{"formula": "monoclinic SnSiS2Se2", "sg": "C2", "xc": "PBEsol+D3(BJ)", "remark": "doubtful", "electron effective mass m* [m_0]": 0.31}
{"formula": "CoWP", "sg": "Pnma", "case": "(001) surface, 13.5 Å film", "xc": "GGA-PBEsol", "E_vac − E_F [eV]": 4.43}